| Crystal | Space group | Method | Average DOS within approximately ±0.2 eV of the Fermi level [states/eV per atom] | Voigt–Reuss–Hill shear modulus [GPa] | E<sub>VRH</sub> [GPa] | Single-crystal elastic constant C11 [GPa] | Single-crystal elastic constant C12 [GPa] | Single-crystal elastic constant C13 [GPa] |
|---|---|---|---|---|---|---|---|---|
| CaRhNiGe2 | I-4m2 | PBEsol | 0.610 | 43.93 | 115.7 | 153.3 | 60.25 | 92.56 |